Calculated properties

At the transition-state theory on ωB97M-V//r2SCAN+rVV10 level, Mo(CO)6 adsorbed on a full inhibitor layer of acetic acid (bound by AcOH + OH* → C2H3O2* + H2O; 3.4 per nm²), less one molecule per cell, on amorphous SiO2 surface with an OH density of 4.1 nm⁻² (in-plane cell area 1.45 nm², pressure of the gas 10 Pa) (remark: not checked against measurements; one patch of a glass that a learned potential made; the slab has a lower form; with estimated vibrations) shows a base-10 logarithm of the equilibrium fractional coverage of the intact adsorbate at 250 °C, without reactions of -6.8.